Simulation summary

- K2Se4TlV (I-42m, No. 121): HSE06 hybrid DFT calculated electronic band gap 2.2 eV
- CdHgMgTe3 (Cm, No. 8), (010) slab, 4.6-Å-thick slab: HSEsol calculated electronic band gap 2.7 eV
- RhSrZn, slab cut parallel to the (100) plane, ca. 9 Å thick, in the ordered crystal's own setting: DFT (PBEsol) calculated electronic band gap 0.0 eV
- CdHgTe4Zn2 (Cm, No. 8), (010) slab, 4.4-Å-thick slab: PBEsol+D3(BJ) calculated electronic band gap 2.6 eV